{"compound": "InGa3TeSe2S", "space_group": "Cm", "method": "DFT (LDA)", "computed band-gap energy [eV]": 0.6}